formula, space group, theory, V/N [Å^3/atom]
TiTaN, P4/nmm, r2SCAN, 12.7
Ac2PH2Br, "P-3m1, #164", r2SCAN, 22.5